Calculated properties

r2SCAN+rVV10 gives HfO2:(Sr,W) in the polar Pca2₁ phase, on 3.12% and 3.12% of cation sites respectively (stress-free, one quasi-random Hf30SrWO64 cell, uniform polarization reversal with the polar and spacer layers swapping roles) (remark: not checked against measurements; another path to the same state is lower) a switching barrier of 70.3 meV per formula unit.
r2SCAN on HSE06 geometries gives La on Hf's site next to Ta on Hf's site in HfO2 in Pca21 (charge -3, spin 1/2, about C1 symmetry, nucleus: O with 2 Hf at 2.03 to 2.09 Å and 1 Ta at 2.09 Å, 2.09 Å from the atom with the most spin) (remark: the electron may be partly the host's own) a quadrupole coupling eQVzz/h of ¹⁷O of 2.31 MHz and a net spin on the atom (in its Voronoi cell) of 0.037 electrons.
LAK on r2SCAN geometries gives a Ga atom (neighbours O at 1.82, 1.82, 1.86 and 1.91 Å; nearest metal Zn at 3.08 Å; 4.43 Å from the defect) at an O vacancy (charge +1; the missing O was bonded to 2 Ga and 1 Zn; nearest metals Ga at 1.6 Å, Ga at 2.0 Å, Zn at 2.4 Å, Zn at 3.1 Å and Zn at 3.2 Å) in amorphous Ga-Zn oxide (Ga:Zn = 1:1) (remark: a learned potential made the glass; this form is never the stable one in HSE06) a net s spin on the atom (in its PAW sphere) of 0.002 electrons, a net p spin on the atom (in its PAW sphere) of 0.003 electrons and a net d spin on the atom (in its PAW sphere) of 0.001 electrons.
DFT (r2SCAN) gives an extra N atom in amorphous Ta50N32O18 (in one cell, at the most stable site, with nearby atoms Ta 2.12, Ta 2.16, Ta 2.17, Ta 2.23, Ta 2.35 Å away) (remark: a most stable site has a host atom moved to another place, and a lower one may have been missed; a learned potential made the glass) a Bader charge of N of -1.70 e, a rough partial volume of N of 5.6 Å³ and a largest displacement of a host atom (one of N) of 1.89 Å.
LAK on r2SCAN geometries predicts that a Ga atom (bonded to 4 O; 3.48 Å from the defect) at an O vacancy holding one H (charge +1; as H on metal; the missing O was bonded to 2 Ga and 1 Zn; nearest metals Ga at 1.7 Å, Zn at 3.0 Å, Ga at 3.0 Å, Ga at 3.2 Å and Ga at 3.5 Å) in amorphous Ga-Zn oxide (Ga:Zn = 2:1) (remark: such values missed their lab check; a learned potential made the glass; includes a lasting rearrangement of the glass) has a quadrupole coupling C_Q of ⁷¹Ga of 17.3 MHz.
hybrid DFT (HSE06) predicts that near-interfacial O_i defect in an a-Al2O3/a-InGa3Zn2O8 stack (5.4 Å into the amorphous Al2O3 from interface 1, bonded to 1 Al + 1 O at charge 0, bonded to 3 Al at charge -2) (remark: one site in one model; this method missed its lab check) has an effective correlation energy U (charge -1) of -1.38 eV.
DFT (r2SCAN) gives MgZnO2 (Pmc21) with 6.25% of the Zn sites occupied by Ga (1.3×10²¹ cm⁻³) (ordered alloy, periodic array of neutral dopants, at the undoped r2SCAN lattice) (remark: the same calculation in HSE06 missed its lab check) a change from spin-orbit coupling in the optical effective mass (undoped host with as many electrons in rigid bands) of 0.0 %.
DFT (r2SCAN) predicts that an O atom (bonded to 1 In and 2 Ga; 3.70 Å from the defect) at an O vacancy holding one H (charge -1; as H on metal; the missing O was bonded to 4 In; nearest metals In at 2.0 Å, In at 2.1 Å, In at 2.3 Å, In at 2.4 Å and In at 3.8 Å) in amorphous oxide of In and Ga in the atomic ratio 1:1 (remark: such values missed their lab check; a learned potential made the glass; it may ionize in a larger cell; metals trap two of the electrons, and in HSE06 such forms are almost never as stable as charge +1) has a quadrupole coupling C_Q of ¹⁷O of 4.95 MHz and a field-gradient asymmetry η of 0.35.
HSE06 on r2SCAN geometries predicts that a Ga atom (bonded to 5 O at 1.92 to 1.95 Å) in amorphous In-Ga-Zn oxide (In:Ga:Zn = 3:2:1) (defect-free, quenched sample 3) (remark: such values missed their lab check; a learned potential made the glass) has a quadrupole coupling C_Q of ⁷¹Ga of 13.2 MHz.
ωB97M-V/C-PCM//B3LYP-D4 predicts that Si–N bond scission by aqueous HF/H3PO4 in the SiN_x model cluster Si(NH2)F2-N(SiH3)2 (3 further explicit waters, etchant at 1 mol/L, its parts already together, associative path) (remark: this method missed its lab check; no saddle was found, so a constrained structure stands in for it; in ωB97M-V/SMD it lies below a neighboring minimum, so is no barrier from that side) has a Gibbs energy of the first transition state relative to the separated reactants (Si-F forms, 25 °C) of 34.6 kJ/mol.
binary-encounter-Bethe (BEB) theory on G0W0 levels//ωB97X-D3(BJ) gives gaseous BCl3(NHMe2) (name: trichloro(dimethylamine)boron) (remark: not checked against measurements) an electron energy at the peak of the ionization cross section of 70 eV.
TASK on r2SCAN+rVV10 geometries predicts that a shorted capacitor of wurtzite Al0.67Sc0.33N (0001) between Mo(110) electrodes (8 cation planes thick, ordered alloy with zigzag chains of the rarer cation, bcc Mo strained to fit the film, abrupt single-domain model, with Ru in place of the metal of the electrode's first plane at its top interface, polarized toward the top interface) (remark: the same calculation in HSE06 missed its lab check; an electrode reconstructed) has an electron barrier (interface that the polarization points away from) of 1.39 eV, an electron barrier (interface that the polarization points toward) of 1.67 eV, a hole barrier (interface that the polarization points away from) of 2.60 eV and a hole barrier (interface that the polarization points toward) of 2.31 eV.
DD-r2SCAN predicts that an indium self-interstitial in zinc-blende indium phosphide (in its lowest form at each charge) has an isotropic principal value of the elastic dipole (positive if it expands the crystal) (charge +2, Fermi level at the valence band top) of 14.0 eV.
r2SCAN+rVV10 gives the band of the N-C stretch of CH2 bonded to C and N (mixed with the C-C stretch of CH3 bonded to C; rock of CH3 bonded to C; 2 modes per cell) at the reacting site after the step O-H* + Hf(NEtMe)4 → O-Hf(NEtMe)3* + HNEtMe on Ge(100)-(2×1) surface made up of H–Ge–Ge–OH dimers with all OH groups on one side of the row (1.3 nm² cell) (remark: the product may have lower forms) a harmonic wavenumber (intensity-weighted mean) of 891 cm-1 and a harmonic wavenumber with D in place of H of 729 cm-1.
RPBE//rev-vdW-DF2 gives the reaction Ni(Me-amd)* + H* → Ni* + HMe-amd* on Al-terminated NiAl(100) (HMe-amd: N,N'-dimethylacetamidine, Me-amd: N,N'-dimethylacetamidinate) (remark: this method puts whole depositions too far uphill) a reaction energy (each species adsorbed separately) of -0.10 eV.
hybrid DFT (HSE06) gives Sc on Hf's site next to a vacancy of O in HfZrO4 in Pc (polar orthorhombic phase, Hf and Zr in alternate (001) planes, charge 0, spin 1/2, on the O site with 2 Hf and 1 Zr at a mean 2.11 Å, about C1 symmetry, nucleus: Zr with 7 O at 2.04 to 2.28 Å, 3.54 Å from the atom with the most spin) (remark: the isotropic part is numerically unsure by about 3 MHz; the isotropic part lacks core polarization) an isotropic ⁹¹Zr hyperfine coupling a of -11.6 MHz.
PBE0-D3(BJ) on r2SCAN+rVV10 geometries predicts that the reaction Si-N + HCl → Si-Cl + H-N of one molecule with one Si-N bond in amorphous silicon nitride with excess silicon and 13 at.% incorporated H (SiN:H, simulated as Si52N56H16) (at one 1.76 Å bond picked for a low product, with the attacked Si bonded to 1 H, 2 N and 1 Si, and the leaving N to 3 Si at angles of 119° and 125° to the bond) (remark: barely checked against measurements; the glass is a bond-switching model; probably about 0.2 eV too low, to judge by coupled cluster on molecules; the highest of 2 saddles; leaves out any barrier to the bond's final parting; a higher saddle may lie on the way) has a transition-state energy (relative to the free gas and the empty glass) of 0.44 eV and an activation barrier (from the molecule's lowest state beside the bond) of 0.87 eV.
LAK on r2SCAN geometries gives an O atom (bonded to 4 In; 3.01 Å from the defect) at an O vacancy holding two H (charge 0; as two H on metals; the missing O was bonded to 3 In; nearest metals In at 2.0 Å, In at 2.1 Å, In at 2.2 Å, In at 3.3 Å and Zn at 3.3 Å) in amorphous In-Zn oxide (In:Zn = 5:1) (remark: such values missed their lab check; a learned potential made the glass) a quadrupole coupling C_Q of ¹⁷O of 1.78 MHz.
rev-vdW-DF2 gives the band of the rock of CH3 bonded to Si (the highest in wavenumber of 3 such; 2 modes per cell) at the reacting site after the step O-H* + SiMe3(OEt) → O-SiMe2(OEt)* + CH4 on α-cristobalite SiO2(101) with a single-silanol density of 4.9 nm⁻² (1.6 nm² cell) (remark: such values missed their lab check in r2SCAN+rVV10; the product may have lower forms) a harmonic wavenumber (intensity-weighted mean) of 819 cm-1.
DFT (r2SCAN) predicts that a tantalum interstitial in IrO2 (iridium oxide) in P42/mnm, #136 has a Bader charge of Ta of 2.50 e, a magnetic moment of Ta of 0 μB, a relaxation volume of 14.7 Å³, a shortest Ta-O distance of 2.04 Å and a shortest Ta-Ir distance of 2.50 Å.
B3LYP-D4/C-PCM predicts that the aqueous species SiF3–C(SiH3)3 (before any attack on the bond shown by the dash) has a Si-C distance (bond to the leaving group) of 1.812 Å.
HSE06 on r2SCAN geometries gives a Ga atom (bonded to 5 O; 3.12 Å from the defect) at interstitial H (charge -1; as a hydroxyl; nearest metals Ga at 2.5 Å, In at 2.7 Å, Ga at 3.1 Å, In at 3.2 Å and Ga at 3.2 Å) in amorphous oxide of In and Ga in the atomic ratio 1:2 (remark: such values missed their lab check; a learned potential made the glass; the structure isn't a minimum in HSE06; metals trap two of the electrons, and in HSE06 such forms are almost never as stable as charge +1; includes a lasting rearrangement of the glass) a quadrupole coupling C_Q of ⁷¹Ga of 14.5 MHz.
PBEsol ΔSCF on r2SCAN geometries gives Hf on Y's site next to a vacancy of O in cubic Y2O3 in Ia-3 (charge -1, on the Y site with 6 O at 2.25 to 2.33 Å, atom: Hf with 5 O at 2.07 to 2.39 Å, part of the defect) (remark: such values missed their lab check, which had only other elements; the frozen core may make Hf's shifts 10 to 20% too large; less sure, as charge may have moved towards the hole) a core-level Hf 4f binding-energy shift (relative to Hf on Y's site at charge +1) of -1.64 eV.
r2SCAN ΔSCF gives a Ga atom (with a share of the trapped electrons; neighbours O at 1.86, 1.90 and 1.93 Å; nearest metal Ga at 2.39 Å; 2.55 Å from the defect) at interstitial H (charge -1; as a hydroxyl; nearest metals Ga at 2.3 Å, Ga at 2.5 Å, Ga at 2.6 Å, Zn at 2.6 Å and In at 2.6 Å) in a-InGaZnO (In:Ga:Zn = 2:1:2) (remark: not checked against measurements; a learned potential made the glass; metals trap two of the electrons, and in HSE06 such forms are almost never as stable as charge +1; includes a lasting rearrangement of the glass; without the cell's charged background, about 0.2 eV higher per unit of positive charge) a core-level Ga 2p binding-energy shift (relative to its element's mean in the defect-free film) of -0.15 eV.
PBEsol on rescaled r2SCAN geometries gives a freestanding 3.02 nm thick membrane with (0001) surface orientation, made of MoP (molybdenum phosphide) in P-6m2, #187 (19 atomic layers, both faces Mo-terminated, with 5.5 F atoms/nm² adsorbed in an ordered layer on the top face, 300 K, current along [11-20]) (remark: not checked against measurements) a ballistic conductance per width (Fermi level shifted by -0.2 eV) of 21.7 G₀/nm, a ballistic conductance per width (Fermi level shifted by -0.1 eV) of 22.0 G₀/nm, a ballistic conductance per width (Fermi level shifted by +0.1 eV) of 21.2 G₀/nm and a ballistic conductance per width (Fermi level shifted by +0.2 eV) of 20.5 G₀/nm.
r2SCAN+rVV10 gives an N atom (in C4H12NSi; bonded to 2 C and Si) of reacted SiMe3(NMe2) (split into C4H12NSi (on C) and CH3 (on C)) on bare diamond(100), with symmetric dimers (2×1) (coverage 0.99 per nm²) (remark: other products may be lower) a bond length N-C of 1.46 Å, a bond length N-Si of 1.79 Å and a height above the adsorbate-free surface's top heavy atom of 2.1 Å.
r2SCAN+rVV10 gives a surface Al atom (bonded to 9 Al, and to O of the adsorbate; 0.2 Å above the adsorbate-free surface's top heavy atom) beside intact adsorbed Si(OEt)4 on clean Al(111) (coverage 0.91 per nm²) a shortest bond length Al-Al of 2.82 Å, a longest bond length Al-Al of 3.01 Å and a bond length Al-O (to the adsorbate) of 2.27 Å.
r2SCAN-D4//ωB97X-D3(BJ) gives the gas-phase abstraction Ru(MeCp)2 + H → Ru(cyclo[C(CH2)CHCHCHCH])(MeCp) + H2 (remark: the same calculation in ωB97M-V missed its lab check on transition metals' reaction enthalpies) a reaction enthalpy at 298 K of -64.2 kJ/mol.
HSE06 ΔSCF on r2SCAN+rVV10 geometries predicts that a surface Ga atom (bonded to 3 As, and to C of the adsorbate; 0.2 Å below the adsorbate-free surface's top heavy atom) beside reacted GaMe3 (split into C2H6Ga (on As) and CH3 (on Ga)) on clean In0.5Ga0.5As(110) (coverage 0.69 per nm²) (remark: its lab check passed, but had no case like this; the alloy is an ordered stand-in; its calibration, in a metal, may not carry over; other products may be lower) has a core-level Ga 2p3/2 binding energy (from the vacuum level of the adsorbate-free surface, calibrated to one measured line) of 1121.38 eV.
rev-vdW-DF2//r2SCAN+rVV10 predicts that the reaction N-H* + ZrCp(NMe2)3 → N-Zr(C5H5)(NMe2)2* + HNMe2 (first ligand exchange) on Si(100)-2×1 surface with one NH2 and one H per dimer and all NH2 groups aligned on one side of the row (1.18 nm² cell) (remark: r2SCAN+rVV10 missed its lab check on barriers) has an activation barrier (from the adsorbed state) of 0.44 eV, a transition-state energy (relative to the separated reactants) of -0.26 eV, a reverse barrier (from the adsorbed products) of 0.53 eV and an overall barrier (largest rise from any state to a later one, desorption included) of 0.44 eV.
ωB97M-V/SMD//B3LYP-D4 gives Si-O cleavage in Si(CF3)(OH)2-OSiH3, a model cluster for a low-k film or a monolayer of silane, by HF(aq) accompanied by H3O⁺ (3 further explicit waters, etchant at 1 mol/L, its parts already together, associative path) (remark: this method missed its lab check) an electronic energy of the reactant complex relative to the separated reactants of -42.9 kJ/mol, an electronic energy of the first transition state relative to the separated reactants (Si-F forms and H transfer) of -34.2 kJ/mol, an electronic energy of the first intermediate relative to the separated reactants (adduct) of -64.2 kJ/mol, an electronic energy of the second transition state relative to the separated reactants (H transfer) of -49.6 kJ/mol, an electronic energy of the second intermediate relative to the separated reactants (adduct) of -55.8 kJ/mol and an electronic energy of the third transition state relative to the separated reactants (Si-O breaks) of -47.8 kJ/mol.
DFT (LDA) predicts that a bilayer of BiTeI (Te-Bi-I from the bottom) in AbC CbA stacking (sites lettered from the bottom, anions in capitals) (remark: not checked against measurements) has an energy relative to AbC AcB stacking of 90.08 meV per unit cell, an interlayer spacing between the facing atomic planes of 3.849 Å and an electrostatic potential step (vacuum above minus below) of -568.0 mV.